Simulation summary

crystal & space group & theory & result \\
\hline
La2Zn3Ga5 & Ibam & r²SCAN & average Bader volume of La 23.0 Å³; average Bader volume of Zn 17.3 Å³; average Bader volume of Ga 19.7 Å³ \\
Ba2YPt4Sn3 & P-4m2 & r²SCAN & d_NN(Pt–Sn) 2.70 Å; d_NN(Y–Pt) 2.83 Å; d_NN(Ba–Pt) 3.51 Å \\
FrSr2AtO6 & R3 & r2SCAN shifted to the HSE06 gap & direct absorption edge (α = 1 μm⁻¹) 3.06 eV; theoretical absorption onset relative to the band gap 0.24 eV; direct absorption edge (α = 10 μm⁻¹) 3.30 eV; α_direct at λ = 589 nm 0.00 per μm; maximum theoretical PV efficiency for a 0.5-micrometer-thick absorber (direct absorption only) 3.8 % \\
Mg3Ir2CuIn3 & P-62m & r²SCAN & absorptive part of the interband relative permittivity at 0.5 eV 108; absorptive part of the interband relative permittivity at 0.75 eV 55; absorptive part of the interband relative permittivity at 1 eV 50; absorptive part of the interband relative permittivity at 1.25 eV 37; absorptive part of the interband relative permittivity at 1.5 eV 26; absorptive part of the interband relative permittivity at 2 eV 14 \\
K2AcReO6 & Fm-3m & r²SCAN & number of 5d electrons per rhenium atom in filled states 3.8; barycentre of the filled part of the Re 5d band referenced to the valence band edge E_v -4.59 eV; number of 2p electrons per oxygen atom in filled states 4.8; barycentre of the filled part of the O 2p band referenced to the valence band edge E_v -1.91 eV \\
Sr3Ca & Pm-3m & r²SCAN & electric field gradient (EFG) V_zz at strontium nuclei 0.42 ×10²¹ V/m²; asymmetry parameter η of the Sr EFG tensor 0.00; magnitude of C_Q(Sr) 3.10 MHz; maximum strontium nuclear quadrupole resonance (NQR) frequency 0.516 MHz; electric field gradient (EFG) V_zz at calcium nuclei 0.00 ×10²¹ V/m² \\
PdSeO4 & C2/c & r²SCAN & electron band mass 4.20 m0 \\
Sr3ZnCoO6 & C2/c & r2SCAN+U & C44 61.2 GPa; C55 91.2 GPa; C66 47.7 GPa; C15 25.4 GPa; C25 -9.4 GPa; C35 -5.1 GPa \\